Relaxed structures from a DFT study of these cases:
- an O vacancy with added N near the interface of amorphous Al2O3 on ZnO(11-20)
- an O vacancy near the interface of amorphous Al2O3 on ZnO(11-20)

They can include metastable forms and reference structures, such as a clean host or a free molecule. Learned potentials proposed many of the starting structures, and made any amorphous part.

A periodic cell (Al50NO138Zn64, charge +2, net moment 1 μB), relaxed in r2SCAN:
253
Lattice="11.2082 0 0 0 10.4233 0 0 0 24.4161" pbc="T T T"
Zn 7.52 2.736 0.205
O 7.626 4.806 0.397
O 3.93 7.197 0.521
O 7.582 10.115 0.53
O 9.826 1.774 0.605
Zn 3.813 5.196 0.59
Zn 9.591 10.266 0.625
Zn 1.867 2.635 0.741
O 3.791 2.109 0.796
O 1.863 4.64 0.756
Zn 1.993 7.949 0.79
Zn 7.649 8.028 0.795
O 2.002 9.847 0.812
Zn 3.747 0.104 0.912
O 9.482 7.36 0.873
Zn 9.355 5.342 1.067
O 6.791 2.185 2.094
Zn 6.698 5.267 2.084
O 4.802 4.69 2.216
Zn 4.853 7.858 2.235
Zn 6.764 0.203 2.25
Zn 10.408 2.559 2.289
Zn 4.908 2.72 2.334
O 6.713 7.248 2.315
O 4.919 9.855 2.304
Zn 1.062 0.025 2.365
O 1.099 2.012 2.382
O 10.435 4.559 2.435
O 10.41 9.824 2.375
Zn 1.075 5.262 2.479
O 1.138 7.214 2.452
Zn 10.507 7.877 2.475
Zn 7.654 2.684 3.81
O 7.606 4.66 3.809
Zn 3.949 0.018 3.935
O 3.976 2.007 3.909
O 9.505 2.013 3.948
Zn 3.95 5.264 3.906
O 3.953 7.243 3.889
Zn 7.639 7.855 3.934
O 7.631 9.849 3.852
Zn 9.5 0.034 3.983
Zn 2.092 2.611 3.964
O 2.094 4.592 3.997
O 9.503 7.198 4.028
Zn 2.087 7.872 4.027
O 2.076 9.842 3.985
Zn 9.481 5.219 4.05
Zn 6.744 0.024 5.504
O 6.769 2.01 5.475
Zn 4.895 2.627 5.534
O 4.875 4.606 5.528
Zn 6.746 5.226 5.493
Zn 4.872 7.828 5.536
O 4.881 9.806 5.55
Zn 1.125 0.009 5.59
O 1.142 1.988 5.581
Zn 10.478 2.602 5.556
O 10.474 4.583 5.624
Zn 1.14 5.212 5.603
O 1.134 7.192 5.626
O 6.738 7.204 5.572
Zn 10.471 7.82 5.619
O 10.463 9.802 5.586
Zn 7.706 2.598 7.101
O 7.681 4.579 7.133
O 7.681 9.782 7.119
O 3.973 1.973 7.155
O 9.571 1.966 7.211
Zn 2.098 2.595 7.182
O 2.095 4.574 7.21
Zn 3.964 5.201 7.165
O 3.951 7.182 7.175
O 9.542 7.165 7.245
Zn 2.079 7.806 7.232
Zn 7.676 7.802 7.182
O 2.073 9.783 7.202
Zn 3.938 10.414 7.155
Zn 9.547 10.407 7.215
Zn 9.556 5.184 7.258
Zn 4.94 2.585 8.745
Zn 6.747 10.393 8.725
O 1.189 1.954 8.822
O 6.81 1.952 8.765
Zn 10.528 2.561 8.814
O 4.916 4.565 8.797
Zn 1.157 5.175 8.818
Zn 6.791 5.18 8.775
Zn 4.898 7.793 8.777
Zn 10.485 7.778 8.834
O 4.882 9.77 8.778
O 10.478 9.757 8.849
Zn 1.139 10.398 8.811
O 10.495 4.542 8.893
O 1.144 7.157 8.874
O 6.77 7.161 8.852
Zn 7.782 2.545 10.336
O 7.712 9.75 10.324
O 4.043 1.953 10.38
Zn 2.169 2.587 10.403
O 7.741 4.521 10.391
O 2.095 4.577 10.436
Zn 3.98 5.149 10.403
O 3.989 7.134 10.42
Zn 2.127 7.761 10.443
Zn 7.715 7.78 10.434
O 2.06 9.722 10.412
Zn 3.91 10.393 10.363
O 9.657 1.936 10.509
O 9.56 7.074 10.483
Zn 9.585 10.365 10.486
Zn 9.624 5.073 10.569
Zn 6.787 10.356 11.944
O 1.366 1.829 12.042
Zn 4.896 2.531 12.04
Zn 10.554 7.702 11.994
O 4.93 9.756 11.968
O 6.848 1.966 12.068
Zn 10.704 2.469 12.098
O 5.005 4.552 12.098
Zn 6.919 5.048 12.08
Zn 4.859 7.757 12.051
Zn 1.195 10.291 12.12
Zn 1.228 5.11 12.171
O 6.744 7.035 12.222
O 1.211 7.152 12.243
O 10.475 9.659 12.153
O 10.563 4.49 12.3
O 7.951 9.301 13.11
O 2.549 4.142 13.194
O 2.618 9.439 13.241
O 3.783 1.635 13.401
O 8.166 4.267 13.401
O 3.714 6.824 13.417
O 9.275 1.517 13.462
Al 7.81 2.546 13.471
Al 3.992 5.067 13.509
Al 4.129 10.332 13.539
Al 7.672 7.654 13.581
Al 2.221 7.784 13.61
Al 2.226 2.452 13.655
N 9.505 6.862 13.656
Al 9.476 9.981 13.752
Al 9.88 4.855 14.023
O 0.557 2.502 14.276
O 9.766 7.926 14.532
O 5.448 10.026 14.601
O 10.974 10.406 14.627
O 0.425 5.306 14.739
Al 10.345 1.706 14.938
O 6.801 2.101 14.86
O 4.752 4.47 14.953
O 1.351 8.044 15.171
O 7.533 7.056 15.256
Al 6.776 0.345 15.392
O 9.858 3.554 15.377
O 8.501 10.266 15.416
Al 0.712 3.74 15.564
O 2.408 3.066 15.735
Al 5.898 3.347 15.743
O 2.308 0.352 15.761
Al 0.931 9.738 15.772
O 2.711 5.888 15.99
Al 0.926 6.521 16.022
O 6.941 4.642 16.323
Al 9.01 7.435 16.255
O 5.299 7.804 16.394
Al 3.509 4.26 16.498
Al 6.366 6.33 16.474
O 10.173 1.443 16.666
O 10.338 6.412 16.652
Al 3.131 1.486 16.833
O 4.627 2.704 16.819
Al 3.843 6.899 16.887
O 6.423 0.259 17.106
Al 9.36 10.291 17.075
O 11.002 9.439 17.221
O 0.362 3.818 17.294
Al 9.834 3.048 17.352
O 4.779 5.487 17.453
O 8.571 8.626 17.474
Al 5.147 9.279 17.549
O 7.974 2.753 17.618
O 3.964 0.111 17.817
O 1.219 6.78 17.829
Al 7.58 4.526 17.998
O 7.356 6.436 17.972
O 3.686 7.98 18.212
Al 7.214 1.315 18.31
Al 10.9 5.854 18.325
O 2.09 1.556 18.374
O 2.899 4.107 18.356
O 9.372 4.628 18.413
O 8.716 0.474 18.692
Al 1.272 3.104 18.838
Al 7.578 7.995 18.833
Al 4.546 4.482 18.973
Al 2.233 7.587 19.028
Al 11.046 8.915 18.951
Al 2.796 0.1 19.142
O 6.122 9.044 19.067
O 10.723 2.42 19.222
O 6.285 4.059 19.194
O 10.317 7.291 19.301
O 1.583 9.202 19.278
O 0.436 4.774 19.65
O 6.322 1.448 19.902
Al 9.966 3.929 20.024
Al 9.695 1.19 20.108
O 10.417 9.919 20.259
O 8.634 2.698 20.384
Al 5.718 10.23 20.383
O 2.162 6.68 20.456
O 7.954 7.669 20.506
Al 6.96 3.095 20.59
O 4.057 4.749 20.649
O 3.914 10.274 20.585
O 1.817 3.029 20.669
Al 2.122 4.852 20.675
Al 9.566 6.945 20.941
O 9.413 5.172 21.146
O 6.763 4.352 21.829
O 11.016 7.649 21.819
O 6.604 9.659 21.801
O 1.425 0.199 21.975
O 10.227 1.217 21.951
Al 5.162 5.086 22.023
Al 10.941 9.954 21.995
Al 1.691 2.018 22.081
O 5.394 6.84 22.139
Al 1.582 7.132 22.139
Al 7.022 7.802 22.112
Al 3.158 10.135 22.286
O 1.761 5.301 22.357
O 2.912 8.296 22.527
O 3.333 1.615 22.62
O 8.549 6.914 22.738
Al 8.557 4.936 22.802
O 8.755 3.209 23.109
Al 10.177 2.286 23.373
O 0.73 2.83 23.401
O 4.52 4.203 23.438
Al 4.544 7.944 23.407
O 10.247 9.291 23.496
O 4.506 9.838 23.546
O 6.113 1.611 23.576
Al 4.541 2.426 23.615
Al 10.275 7.444 23.621
Al 6.347 10.202 23.562
O 10.27 5.31 23.707
Al 0.82 5.096 23.797
O 6.369 8.267 23.794
O 0.881 6.999 23.944

A periodic cell (Al50NO138Zn64, charge +3), relaxed in r2SCAN:
253
Lattice="11.2082 0 0 0 10.4233 0 0 0 24.4161" pbc="T T T"
Zn 7.495 2.729 0.248
O 3.92 7.196 0.525
O 9.772 1.787 0.605
O 7.571 4.708 0.582
Zn 3.814 5.191 0.581
O 7.564 10.101 0.552
Zn 9.565 10.267 0.608
Zn 1.861 2.64 0.744
O 1.855 4.637 0.75
O 3.779 2.109 0.807
Zn 1.975 7.927 0.771
Zn 7.627 8.006 0.795
Zn 3.745 0.106 0.9
O 9.456 7.33 0.871
O 2.004 9.818 0.874
Zn 9.329 5.31 1.024
O 6.757 2.151 2.148
O 4.761 4.688 2.245
Zn 6.66 5.257 2.193
Zn 4.829 7.851 2.234
Zn 6.74 0.181 2.265
Zn 10.384 2.57 2.284
Zn 4.886 2.717 2.349
O 6.692 7.244 2.339
O 4.892 9.845 2.316
Zn 1.035 0.026 2.383
O 1.075 2.007 2.381
O 10.419 4.565 2.429
O 10.389 9.822 2.369
Zn 1.06 5.264 2.459
O 1.117 7.22 2.453
Zn 10.481 7.868 2.456
Zn 7.638 2.678 3.836
Zn 3.934 0.021 3.944
O 3.949 2.008 3.927
O 7.595 4.654 3.877
Zn 3.918 5.267 3.928
O 3.935 7.247 3.901
O 7.62 9.843 3.869
Zn 9.486 0.036 3.98
O 9.494 2.012 3.95
Zn 2.07 2.617 3.963
O 2.064 4.598 3.995
Zn 9.476 5.221 4.043
O 9.495 7.204 4.029
Zn 2.069 7.873 4.026
Zn 7.63 7.852 3.951
O 2.055 9.845 3.992
Zn 6.735 0.023 5.525
O 6.755 2.006 5.498
Zn 4.884 2.63 5.546
O 4.859 4.61 5.538
Zn 6.731 5.231 5.545
Zn 4.865 7.831 5.547
O 4.871 9.809 5.55
Zn 1.113 0.017 5.604
O 1.13 1.992 5.583
Zn 10.467 2.608 5.561
O 10.464 4.589 5.622
Zn 1.127 5.217 5.61
O 1.127 7.2 5.627
O 6.731 7.21 5.587
Zn 10.464 7.824 5.623
O 10.454 9.806 5.578
Zn 7.703 2.598 7.126
O 7.681 9.781 7.122
O 3.967 1.974 7.16
O 9.569 1.964 7.205
Zn 2.095 2.599 7.192
O 2.089 4.577 7.203
O 7.682 4.578 7.152
Zn 3.957 5.204 7.188
O 3.951 7.185 7.178
O 9.548 7.168 7.241
Zn 2.079 7.807 7.243
Zn 7.68 7.801 7.208
O 2.072 9.784 7.192
Zn 3.939 10.416 7.172
Zn 9.545 10.407 7.227
Zn 9.556 5.183 7.271
O 1.193 1.95 8.817
O 6.81 1.943 8.769
Zn 4.942 2.582 8.76
Zn 10.528 2.55 8.827
O 4.919 4.563 8.794
Zn 1.159 5.171 8.833
Zn 6.793 5.18 8.806
Zn 4.907 7.789 8.795
Zn 10.492 7.775 8.85
O 4.888 9.767 8.769
O 10.485 9.754 8.835
Zn 1.144 10.395 8.825
Zn 6.757 10.384 8.753
O 10.502 4.533 8.881
O 1.155 7.154 8.867
O 6.779 7.162 8.858
O 7.724 9.737 10.325
O 4.046 1.945 10.377
Zn 7.79 2.528 10.356
Zn 2.171 2.575 10.421
O 7.754 4.505 10.384
O 2.106 4.564 10.425
Zn 3.987 5.144 10.421
O 4.001 7.129 10.417
O 2.075 9.715 10.396
Zn 3.923 10.385 10.377
O 9.663 1.909 10.493
O 9.583 7.065 10.46
Zn 2.135 7.752 10.461
Zn 7.729 7.765 10.473
Zn 9.6 10.333 10.515
Zn 9.635 5.066 10.576
O 1.364 1.811 12.04
Zn 4.912 2.522 12.048
O 4.947 9.749 11.958
Zn 6.81 10.338 11.978
O 6.857 1.953 12.068
Zn 10.695 2.45 12.108
O 5.015 4.542 12.085
Zn 6.928 5.044 12.083
Zn 10.553 7.627 12.055
Zn 4.888 7.75 12.061
O 10.502 9.618 12.141
Zn 1.196 10.271 12.127
Zn 1.238 5.102 12.184
O 6.763 7.028 12.21
O 1.254 7.138 12.221
O 10.579 4.472 12.273
O 7.964 9.278 13.107
O 2.567 4.128 13.179
O 2.638 9.429 13.221
O 9.292 1.512 13.441
O 3.788 1.626 13.385
O 8.175 4.262 13.371
O 3.741 6.814 13.408
Al 7.83 2.542 13.47
Al 4.008 5.056 13.507
Al 4.141 10.327 13.534
N 9.499 6.855 13.577
Al 7.742 7.605 13.581
Al 2.249 7.775 13.601
Al 2.235 2.443 13.654
Al 9.512 9.892 13.773
Al 9.883 4.909 13.99
O 0.565 2.512 14.273
O 9.797 7.993 14.518
O 5.466 10.037 14.585
O 11.007 10.418 14.613
O 0.443 5.311 14.717
Al 10.355 1.693 14.911
O 6.825 2.104 14.864
O 4.766 4.447 14.943
O 1.39 8.055 15.163
O 9.841 3.584 15.343
O 7.546 7.09 15.284
Al 6.798 0.34 15.381
O 8.524 10.262 15.415
Al 0.735 3.751 15.549
O 2.342 0.357 15.745
O 2.424 3.067 15.73
Al 5.926 3.354 15.753
Al 0.96 9.745 15.758
O 2.725 5.889 15.966
Al 0.94 6.532 15.996
Al 9.068 7.509 16.178
O 6.947 4.674 16.324
O 5.298 7.816 16.392
Al 3.528 4.267 16.484
Al 6.394 6.37 16.483
O 10.149 1.478 16.646
O 10.357 6.439 16.627
Al 3.153 1.499 16.826
O 4.645 2.716 16.83
Al 3.845 6.903 16.882
O 6.438 0.254 17.096
Al 9.369 10.313 17.073
Al 9.774 3.123 17.21
O 11.022 9.474 17.212
O 0.343 3.81 17.273
O 4.769 5.487 17.449
O 8.601 8.627 17.476
Al 5.155 9.281 17.544
O 7.946 2.774 17.6
O 3.981 0.122 17.816
O 1.244 6.783 17.807
Al 7.561 4.559 18.006
O 7.307 6.441 18.032
O 3.693 7.99 18.21
Al 7.215 1.321 18.295
Al 10.917 5.867 18.288
O 2.099 1.559 18.359
O 2.889 4.112 18.358
O 9.373 4.633 18.372
O 8.723 0.495 18.691
Al 1.267 3.097 18.824
Al 7.588 8.011 18.825
Al 11.055 8.945 18.937
Al 4.539 4.484 18.96
Al 2.236 7.595 19.016
Al 2.803 0.107 19.127
O 6.13 9.057 19.07
O 6.275 4.062 19.197
O 10.776 2.404 19.3
O 10.351 7.308 19.277
O 1.589 9.213 19.281
O 0.447 4.784 19.619
O 6.33 1.454 19.901
Al 9.993 3.923 19.967
Al 9.699 1.199 20.108
O 10.421 9.924 20.269
O 8.642 2.723 20.391
Al 5.716 10.239 20.376
O 2.162 6.691 20.45
O 7.983 7.708 20.51
Al 6.959 3.101 20.565
O 4.064 4.756 20.645
Al 2.128 4.857 20.645
O 3.909 10.287 20.59
O 1.837 3.04 20.67
Al 9.593 6.967 20.886
O 9.438 5.191 21.077
O 6.79 4.381 21.812
O 11.003 7.636 21.826
O 6.585 9.664 21.809
O 1.404 0.217 22.008
O 10.17 1.203 21.988
Al 5.167 5.094 22.009
Al 10.921 9.962 22.007
Al 1.688 2.038 22.078
O 5.386 6.849 22.137
Al 1.576 7.125 22.126
Al 7.017 7.807 22.099
O 1.76 5.299 22.341
Al 3.145 10.142 22.275
O 2.892 8.302 22.542
O 3.322 1.622 22.64
Al 8.563 4.948 22.655
O 8.51 6.871 22.741
O 8.724 3.252 23.134
Al 10.149 2.299 23.373
O 0.703 2.856 23.401
O 4.541 4.206 23.438
Al 4.533 7.944 23.401
O 10.233 9.269 23.508
O 6.111 1.609 23.612
Al 4.539 2.43 23.622
Al 10.258 7.415 23.609
O 4.49 9.841 23.556
Al 6.335 10.197 23.566
O 10.253 5.303 23.679
Al 0.809 5.06 23.769
O 6.358 8.267 23.797
O 0.865 6.976 23.948

A periodic cell (Al50NO138Zn64, charge -1), relaxed in r2SCAN:
253
Lattice="11.2082 0 0 0 10.4233 0 0 0 24.4161" pbc="T T T"
Zn 7.503 2.744 0.271
O 3.934 7.2 0.527
O 9.702 1.759 0.604
Zn 3.826 5.201 0.63
O 7.564 10.089 0.59
Zn 9.559 10.229 0.594
O 7.537 4.645 0.737
Zn 1.863 2.659 0.805
O 1.867 4.657 0.764
O 9.472 7.313 0.849
Zn 1.978 7.95 0.77
Zn 7.635 7.957 0.814
O 1.989 9.851 0.819
Zn 3.736 0.109 0.946
O 3.781 2.118 0.862
Zn 9.299 5.279 0.941
O 6.727 2.117 2.2
Zn 6.737 0.16 2.306
Zn 10.349 2.558 2.271
O 4.724 4.688 2.301
Zn 6.632 5.252 2.286
Zn 4.825 7.847 2.264
O 4.879 9.837 2.343
Zn 1.031 0.014 2.37
O 1.045 2.004 2.404
Zn 4.886 2.721 2.41
O 10.408 4.556 2.375
O 1.129 7.218 2.44
O 6.684 7.249 2.364
Zn 10.482 7.848 2.438
O 10.382 9.805 2.353
Zn 1.035 5.266 2.478
O 9.48 1.997 3.94
Zn 7.619 2.657 3.868
O 7.588 4.63 3.933
O 3.92 7.243 3.916
O 7.617 9.828 3.904
Zn 3.913 0.018 3.973
Zn 9.485 0.018 3.978
O 3.914 2.003 3.959
Zn 2.035 2.607 3.999
O 2.026 4.587 4.011
Zn 9.464 5.201 4.008
Zn 3.873 5.266 3.975
O 9.493 7.183 4.003
Zn 7.629 7.843 3.98
Zn 2.054 7.873 4.035
O 2.036 9.843 3.991
O 6.723 1.987 5.517
Zn 1.095 0.001 5.617
Zn 6.722 0.006 5.56
O 1.105 1.979 5.611
Zn 4.857 2.617 5.583
Zn 10.44 2.592 5.562
O 4.826 4.598 5.564
O 10.44 4.57 5.591
Zn 1.094 5.205 5.642
Zn 6.699 5.223 5.571
O 1.115 7.185 5.624
O 6.715 7.2 5.603
Zn 4.851 7.825 5.569
Zn 10.449 7.808 5.609
O 4.854 9.8 5.567
O 10.437 9.789 5.581
O 7.655 4.549 7.149
O 9.537 1.936 7.187
O 3.93 1.96 7.183
Zn 2.058 2.581 7.235
Zn 7.671 2.57 7.151
O 2.05 4.558 7.228
Zn 3.911 5.193 7.213
Zn 9.526 5.166 7.244
O 9.528 7.146 7.211
O 3.933 7.172 7.186
Zn 2.06 7.794 7.249
Zn 7.665 7.789 7.233
O 2.051 9.771 7.203
O 7.662 9.765 7.155
Zn 3.918 10.403 7.194
Zn 9.531 10.38 7.246
O 6.762 1.913 8.773
Zn 10.486 2.519 8.819
Zn 4.901 2.561 8.796
O 4.859 4.541 8.808
O 10.477 4.497 8.825
Zn 6.729 5.163 8.773
Zn 10.491 7.747 8.825
Zn 4.881 7.776 8.816
O 10.471 9.723 8.844
O 4.876 9.75 8.774
Zn 1.121 10.376 8.846
Zn 6.753 10.354 8.812
O 1.161 1.933 8.86
Zn 1.131 5.134 8.89
O 1.153 7.119 8.857
O 6.749 7.139 8.861
O 7.695 4.484 10.313
O 9.586 1.805 10.418
O 4.002 1.926 10.405
Zn 7.74 2.507 10.374
O 4.001 7.106 10.432
O 9.565 7.052 10.396
O 2.069 9.699 10.398
O 7.71 9.668 10.366
Zn 3.914 10.363 10.391
Zn 2.127 2.542 10.49
O 2.062 4.524 10.491
Zn 3.929 5.126 10.453
Zn 9.578 5.065 10.506
Zn 2.121 7.729 10.465
Zn 7.711 7.702 10.498
Zn 9.59 10.233 10.569
O 4.947 9.705 11.93
O 6.805 1.825 12.024
Zn 10.64 2.318 12.004
O 10.545 4.284 12.047
Zn 6.851 5.099 12.003
O 1.316 1.747 12.115
Zn 4.9 2.479 12.089
O 4.961 4.506 12.071
Zn 10.46 7.583 12.09
Zn 4.908 7.713 12.096
Zn 6.827 10.218 12.072
O 1.262 7.121 12.161
O 10.523 9.592 12.206
Zn 1.2 10.191 12.165
Zn 1.16 5.074 12.286
O 6.796 7.07 12.27
O 8.042 4.121 13.11
O 8.053 9.307 13.238
O 2.674 9.353 13.202
O 2.56 4.101 13.308
O 9.317 1.545 13.41
O 3.735 1.557 13.369
Al 7.766 2.444 13.419
O 3.761 6.75 13.408
N 9.471 6.61 13.461
Al 4.149 10.274 13.515
Al 9.702 4.796 13.629
Al 4.046 4.997 13.576
Al 7.929 7.581 13.643
Al 2.254 7.697 13.572
Al 2.187 2.377 13.695
Al 9.567 9.995 13.951
O 0.364 5.449 14.315
O 0.612 2.857 14.352
O 5.509 9.968 14.502
O 11.113 0.299 14.591
O 6.757 2.017 14.79
Al 10.854 7.006 14.834
Al 10.419 1.964 14.858
O 4.937 4.204 14.857
O 1.19 8.046 14.96
O 9.898 8.552 15.04
O 9.545 3.693 15.077
Al 1.307 4.319 15.341
Al 6.767 0.289 15.392
O 7.492 7.396 15.392
O 8.528 0.126 15.55
O 2.764 5.507 15.73
Al 0.917 9.758 15.676
O 2.387 0.255 15.777
O 2.532 2.949 15.793
Al 6.169 3.232 15.942
Al 3.801 4.122 16.264
O 6.877 4.876 16.255
O 4.946 7.705 16.341
Al 8.973 7.801 16.347
Al 6.302 6.547 16.438
O 10.266 6.591 16.54
O 10.189 1.851 16.637
Al 3.134 1.466 16.842
Al 9.97 3.596 16.787
O 4.67 2.661 16.936
O 0.381 4.342 16.909
Al 3.438 6.723 16.986
O 6.317 0.075 17.084
Al 9.463 0.233 17.09
O 11.085 9.774 17.243
O 7.282 2.761 17.349
O 4.563 5.363 17.48
Al 5.008 9.128 17.628
O 1.729 6.842 17.72
O 8.698 8.813 17.737
O 3.932 0.074 17.887
Al 7.418 4.59 17.919
Al 0.17 5.943 17.905
O 7.185 6.589 18.033
Al 7.013 1.274 18.221
O 9.184 4.446 18.158
O 2.139 1.627 18.442
O 3.879 7.888 18.435
O 8.67 0.774 18.631
O 2.77 4.188 18.883
Al 7.567 8.099 18.898
Al 11.088 9.07 18.868
Al 4.501 4.504 19.045
Al 1.308 3.09 19.083
O 10.673 7.336 19.094
Al 2.345 7.678 19.144
Al 2.811 0.169 19.207
O 6.259 4.182 19.244
O 6.123 9.109 19.166
O 1.619 9.268 19.338
O 10.86 2.42 19.393
O 0.376 4.802 19.399
Al 9.967 3.985 19.747
O 6.282 1.494 19.924
Al 9.671 1.296 20.089
O 10.375 9.979 20.221
O 8.64 2.81 20.339
Al 5.709 10.278 20.447
Al 6.962 3.149 20.524
O 2.174 6.677 20.5
O 8.15 7.741 20.523
Al 9.809 6.974 20.614
Al 2.305 4.84 20.661
O 3.904 10.341 20.677
O 4.181 4.753 20.793
O 1.751 3.076 20.874
O 9.46 5.257 20.919
O 6.862 4.399 21.818
O 11.017 7.621 21.774
O 6.63 9.677 21.845
O 10.129 1.217 21.998
Al 10.867 9.979 21.974
O 1.37 0.206 22.055
Al 5.271 5.107 22.111
Al 7.094 7.806 22.126
Al 1.638 2.016 22.212
O 5.444 6.868 22.159
Al 1.595 7.116 22.15
Al 3.126 10.148 22.349
O 1.829 5.297 22.373
Al 8.624 4.966 22.509
O 2.917 8.306 22.552
O 3.287 1.619 22.74
O 8.441 6.799 22.829
O 8.763 3.333 23.15
Al 10.111 2.309 23.391
Al 4.565 7.955 23.415
O 10.162 9.238 23.443
O 0.669 2.83 23.509
O 4.62 4.204 23.52
O 6.115 1.604 23.642
O 10.295 5.342 23.605
Al 10.217 7.372 23.551
O 4.504 9.845 23.585
Al 6.353 10.192 23.61
Al 4.547 2.429 23.684
Al 0.839 5.09 23.775
O 6.374 8.282 23.822
O 0.869 7.009 23.924
